{"compound": "tetragonal ordered Cs0.5K0.5MgSb0.25As0.75", "space_group": "I4mm, tetragonal", "system": "(001) in-plane biaxial strain of +1.5%", "method": "DFT-PBEsol", "remark": "without LO-TO splitting", "maximum zone-center phonon frequency (no LO-TO splitting) [cm-1]": 296}
{"compound": "orthorhombic MgSc3O", "space_group": "Pmmm, orthorhombic", "method": "hybrid DFT (HSE06)", "remark": "without LO-TO splitting", "maximum zone-center phonon frequency (no LO-TO splitting) [cm-1]": 453}
{"compound": "trigonal Sn3SeTe2", "space_group": "P3m1, trigonal", "method": "DFT-PBEsol", "remark": "without LO-TO splitting", "maximum zone-center phonon frequency (no LO-TO splitting) [cm-1]": 142}
{"compound": "tetragonal Hf2Mo2C3", "space_group": "I4/mmm, tetragonal", "method": "SevenNet-0 (machine-learned potential)", "remark": "without LO-TO splitting", "maximum zone-center phonon frequency (no LO-TO splitting) [cm-1]": 611}
{"compound": "rhombohedral LiRuF6", "space_group": "R-3, rhombohedral", "method": "HISS", "remark": "without LO-TO splitting", "maximum zone-center phonon frequency (no LO-TO splitting) [cm-1]": 716}
{"compound": "HgBe3STe3", "space_group": "Amm2", "method": "DFT (r2SCAN)", "remark": "without LO-TO splitting", "maximum zone-center phonon frequency (no LO-TO splitting) [cm-1]": 525}
{"compound": "rhombohedral CoNi2Mn", "space_group": "R-3m, rhombohedral", "method": "DFT-PBEsol", "remark": "without LO-TO splitting", "maximum zone-center phonon frequency (no LO-TO splitting) [cm-1]": 290}
{"compound": "tetragonal LaTi2Ga2", "space_group": "I4/mmm, tetragonal", "system": "lattice fixed to that of LaSc2Ga2", "method": "hybrid DFT (HSE06)", "remark": "doubtful; without LO-TO splitting", "maximum zone-center phonon frequency (no LO-TO splitting) [cm-1]": 196}
{"compound": "trigonal CdZn2SeTe2", "space_group": "P3m1, trigonal", "method": "DFT-PBEsol", "remark": "without LO-TO splitting", "maximum zone-center phonon frequency (no LO-TO splitting) [cm-1]": 215}
{"compound": "alpha-boron", "space_group": "R-3m, rhombohedral", "system": "(0001) in-plane biaxial strain of -1.2%", "method": "r2SCAN+D4", "remark": "without LO-TO splitting", "maximum zone-center phonon frequency (no LO-TO splitting) [cm-1]": 1217}
{"compound": "rhombohedral MgIn2SiO6", "space_group": "R-3, rhombohedral", "method": "r2SCAN+D3(BJ)", "remark": "without LO-TO splitting", "maximum zone-center phonon frequency (no LO-TO splitting) [cm-1]": 753}
{"compound": "tetragonal ordered Ga0.2Al0.8N", "space_group": "I-4, tetragonal", "method": "PET-MAD-S 1.6 (machine-learned potential)", "remark": "without LO-TO splitting", "maximum zone-center phonon frequency (no LO-TO splitting) [cm-1]": 727}